Simulation summary

Calculations on the In_Si–O_i complex in silicon (charge 0, spin 1/2, about Cs symmetry, nucleus: Si with 1 O at 1.64 Å and 3 Si at 2.33 to 2.35 Å, 3.18 Å from the atom with the most spin) with DD-PBE0 on HSE06 geometries yield a Voronoi spin population of the atom of 0.011 electrons.

Calculations on the B_C–H_i complex in 4H-silicon carbide (4H polytype, charge -1, spin 1/2, on the quasi-cubic site of C, about Cs symmetry, nucleus: C with 4 Si at 1.87 to 1.88 Å, 3.45 Å from the atom with the most spin) with r²SCAN on HSE06 geometries (remark: this charge is never the stable one) yield a Voronoi spin population of the atom of 0.024 electrons.

Calculations on the V_O–H_i complex in monoclinic hafnium dioxide (charge -2, spin 1/2, on the O site with 4 Hf at a mean 2.20 Å, about C1 symmetry, nucleus: Hf with 6 O at 2.09 to 2.27 Å, with the most spin) with HSE06 yield a Voronoi spin population of the atom of 0.246 electrons, a s contribution to the site's PAW-sphere spin magnetisation of 0.001 electrons, an integrated p spin density inside the atomic PAW sphere of 0.003 electrons and an atomic d spin population ρ_d (PAW sphere) of 0.176 electrons.